crystal  space group  theory  result
Al3BC  P63/mmc  r²SCAN+rVV10, averaged at 300 K  mean hole mass 0.57 mₑ
Sr3MgGe2O8  P21/c  r²SCAN, averaged at 300 K  mean hole mass 8.63 mₑ
SrSnN2  R-3m  r²SCAN, averaged at 300 K  mean hole mass 0.74 mₑ
MgZnO2  I41/amd  a calculation of effective masses (r²SCAN on HSE06's structure, without spin-orbit coupling)  mean hole mass 0.96 mₑ; density-of-states mass of the electrons 0.30 mₑ; electron mass in the lightest direction 0.30 mₑ; electron mass in the heaviest direction 0.31 mₑ; electrons' distance to the next band at their edge 3.41 eV; density-of-states mass of the holes 5.21 mₑ
thortveitite-type In2Si2O7  -  a calculation of effective masses (r²SCAN on HSE06's structure, without spin-orbit coupling)  mean hole mass 5.76 mₑ; density-of-states mass of the electrons 0.38 mₑ; electron mass in the lightest direction 0.37 mₑ; electron mass in the heaviest direction 0.43 mₑ; electrons' distance to the next band at their edge 3.56 eV; density-of-states mass of the holes 15.15 mₑ
Ca2ScAsS2  I4/mmm  a calculation of effective masses (r²SCAN on HSE06's structure, without spin-orbit coupling)  mean hole mass 0.16 mₑ; density-of-states mass of the electrons 0.32 mₑ; electron mass in the lightest direction 0.09 mₑ; electron mass in the heaviest direction 6.73 mₑ; electrons' distance to the next band at their edge 1.39 eV; density-of-states mass of the holes 0.44 mₑ
PtGeS  P213  a calculation of effective masses (r²SCAN on HSE06's structure, without spin-orbit coupling)  mean hole mass 0.36 mₑ; density-of-states mass of the electrons 5.79 mₑ; electron mass in the lightest direction 1.85 mₑ; electron mass in the heaviest direction 1.85 mₑ; electrons' distance to the next band at their edge 0.36 eV; density-of-states mass of the holes 2.04 mₑ
alpha-LiAlO2  R-3m  a calculation of effective masses (r²SCAN on HSE06's structure, without spin-orbit coupling)  mean hole mass 1.89 mₑ; density-of-states mass of the electrons 0.54 mₑ; electron mass in the lightest direction 0.48 mₑ; electron mass in the heaviest direction 0.72 mₑ; electrons' distance to the next band at their edge 1.90 eV; density-of-states mass of the holes 7.71 mₑ
La2FeRhO6  R-3  r²SCAN+U, averaged at 300 K  mean hole mass 2.59 mₑ
AgCrS2  R3m  r²SCAN, averaged at 300 K  mean hole mass 2.10 mₑ
3R-ZrCl2  R3m  r²SCAN, averaged at 300 K  mean hole mass 0.70 mₑ
LiSi7S  P-3m1  r²SCAN+rVV10, without spin-orbit coupling, averaged at 300 K  mean hole mass 0.45 mₑ
KBeP  P4/nmm  a calculation of effective masses (r²SCAN on HSE06's structure, without spin-orbit coupling)  mean hole mass 0.48 mₑ; density-of-states mass of the electrons 0.45 mₑ; electron mass in the lightest direction 0.45 mₑ; electron mass in the heaviest direction 0.49 mₑ; electrons' distance to the next band at their edge 0.10 eV; density-of-states mass of the holes 2.70 mₑ
Zr2Ni2GaSb  P-4m2  r²SCAN+rVV10, averaged at 300 K  mean hole mass 0.32 mₑ
Tl2FeIF4  P21/c  r²SCAN, averaged at 300 K  mean hole mass 0.60 mₑ
BaPb3Se4  I4/mmm  r²SCAN+rVV10, averaged at 300 K  mean hole mass 0.21 mₑ